r²SCAN+rVV10 predicts that the reaction Si-CH3 + H2O → Si-OH + CH4 of one molecule with one Si-CH3 bond in OSG (SiCOH) with two methyl groups per three Si atoms (modeled as Si27C18O45H54) (after the molecule has cleaved one typical 1.83 Å bond between the attacked Si center with 3 O and 1 C ligands and a leaving C connected to 3 H and 1 Si at 108, 111 and 113 degrees to that bond) (remark: the glass is a bond-switching model) has a d(Si–O) between the attacked atom and the O from the molecule of 1.62 Å.